DFT results

monoclinic BeNb<sub>2</sub>Ge [P2<sub>1</sub>/m, no. 11]; DFT (r2SCAN); ρλ figure of merit along the worst transport axis 27.2 ×10⁻¹⁶ Ω m²
tetragonal Sn<sub>4</sub>Sc<sub>4</sub>La<sub>5</sub> [I4/m, no. 87]; DFT (r2SCAN); ρλ figure of merit along the worst transport axis 102 ×10⁻¹⁶ Ω m²; degree of transport spin polarisation 48 %
Y2Au2Sn [P42/mnm]; DFT (r2SCAN); ρλ figure of merit along the worst transport axis 40.1 ×10⁻¹⁶ Ω m²
hexagonal Al<sub>3</sub>AgSr<sub>3</sub>Ge<sub>2</sub> [P-62m, no. 189]; DFT (r2SCAN); ρλ figure of merit along the worst transport axis 46.4 ×10⁻¹⁶ Ω m²
Y2AuTe [Cmcm]; r2SCAN+rVV10; ρλ figure of merit along the worst transport axis 96.0 ×10⁻¹⁶ Ω m²
tetragonal PtWTi<sub>2</sub> [P4/mmm, no. 123]; DFT (r2SCAN); ρλ figure of merit along the worst transport axis 23.2 ×10⁻¹⁶ Ω m²
monoclinic WNb<sub>2</sub>Ta [P2/m, no. 10]; DFT (r2SCAN); ρλ figure of merit along the worst transport axis 6.82 ×10⁻¹⁶ Ω m²
monoclinic Ag<sub>2</sub>Ba<sub>3</sub>P<sub>4</sub> [C2/m, no. 12]; r2SCAN+rVV10; ρλ figure of merit along the worst transport axis 93.7 ×10⁻¹⁶ Ω m²
orthorhombic InCuRuSc [Pmmm, no. 47]; DFT (r2SCAN); ρλ figure of merit along the worst transport axis 13.5 ×10⁻¹⁶ Ω m²
trigonal Al<sub>2</sub>V<sub>3</sub>TiC<sub>2</sub> [P3m1, no. 156]; DFT (r2SCAN); ρλ figure of merit along the worst transport axis 41.6 ×10⁻¹⁶ Ω m²
ZrPdPt4 [Cmcm]; DFT (r2SCAN); ρλ figure of merit along the worst transport axis 17.2 ×10⁻¹⁶ Ω m²
tetragonal CoMnMg [P4mm, no. 99]; DFT (r2SCAN); ρλ figure of merit along the worst transport axis 669 ×10⁻¹⁶ Ω m²
monoclinic Ru<sub>6</sub>V<sub>3</sub>Nb [P2<sub>1</sub>/m, no. 11]; DFT (r2SCAN); ρλ figure of merit along the worst transport axis 32.6 ×10⁻¹⁶ Ω m²
tetragonal Ga<sub>4</sub>InPt<sub>3</sub>La<sub>2</sub> [P-4m2, no. 115]; DFT (r2SCAN); ρλ figure of merit along the worst transport axis 39.6 ×10⁻¹⁶ Ω m²
orthorhombic Au<sub>2</sub>CuHf [Pmmn, no. 59]; DFT (r2SCAN); ρλ figure of merit along the worst transport axis 17.1 ×10⁻¹⁶ Ω m²
tetragonal CoFeYSi<sub>2</sub> [I-4m2, no. 119]; DFT (r2SCAN); ρλ figure of merit along the worst transport axis 17.1 ×10⁻¹⁶ Ω m²; degree of transport spin polarisation 14 %
orthorhombic Ga<sub>3</sub>MnHf<sub>4</sub> [Pmm2, no. 25]; DFT (r2SCAN); ρλ figure of merit along the worst transport axis 171 ×10⁻¹⁶ Ω m²
tetragonal Sn<sub>3</sub>Pd<sub>12</sub>W [P4/mmm, no. 123]; DFT (r2SCAN); ρλ figure of merit along the worst transport axis 60.5 ×10⁻¹⁶ Ω m²; degree of transport spin polarisation 18 %
tetragonal Al<sub>4</sub>Pd<sub>3</sub>NiLa<sub>2</sub> [P-4m2, no. 115]; DFT (r2SCAN); ρλ figure of merit along the worst transport axis 33.3 ×10⁻¹⁶ Ω m²
La6CoRh2Pd [R3]; DFT (r2SCAN); ρλ figure of merit along the worst transport axis 30.2 ×10⁻¹⁶ Ω m²
YZr2Si2 [P4/mbm]; DFT (r2SCAN); ρλ figure of merit along the worst transport axis 17.2 ×10⁻¹⁶ Ω m²
LaZn3Al [Cmme]; DFT (r2SCAN); ρλ figure of merit along the worst transport axis 16.0 ×10⁻¹⁶ Ω m²
trigonal Pt<sub>12</sub>Y<sub>2</sub>Si<sub>7</sub> [P-3, no. 147]; DFT (r2SCAN); ρλ figure of merit along the worst transport axis 53.4 ×10⁻¹⁶ Ω m²
orthorhombic Ir<sub>3</sub>NbMg<sub>2</sub> [Cmmm, no. 65]; DFT (r2SCAN); ρλ figure of merit along the worst transport axis 107 ×10⁻¹⁶ Ω m²